Crystal  Space group  Method  Remark  Formation energy from the elements [eV/atom]
orthorhombic AgCu₅Al₂  No. 38  LAK  doubtful: it includes the strain energy of another functional's geometry  -0.07
tetragonal HfWTe₈  No. 89  PET-OMat-S (machine-learned potential)  -  -0.24
monoclinic PbSi₅Ge₆  No. 5  PBEsol  -  0.09
orthorhombic NbWC₂  No. 25  PBEsol  -  -0.20